Pt2Si3 in P63/mmc / PBE / volume 16.2 Å³ per atom